DFT-r2SCAN run on cubic niobium carbide NbC in Fm-3m, no. 225, stretched along [100], otherwise unconstrained (remark: not checked against measurements; in r2SCAN an instability sets in before the peak) finished: engineering tensile strain at the peak stress = 15 %